Simulation summary

At the DFT-r2SCAN level, tantalum trialuminide (TaAl$_3$) [I4/mmm] (D0₂₂, ideal tension in [100], relaxed transverse and shear stresses) (remark: past the first instability in r2SCAN) shows a d(Ta–Al) of the most stretched bond at tensile strain ε = 13.8% of 3.055 Å, a d(Ta–Al) of the most stretched bond at tensile strain ε = 14.6% of 3.071 Å, a d(Ta–Al) of the most stretched bond at tensile strain ε = 15% of 3.078 Å, a d(Ta–Al) of the most stretched bond at tensile strain ε = 15.6% of 3.090 Å, a d(Ta–Al) of the most stretched bond at tensile strain ε = 16.2% of 3.108 Å and a d(Ta–Al) of the most stretched bond at tensile strain ε = 17.5% of 3.182 Å.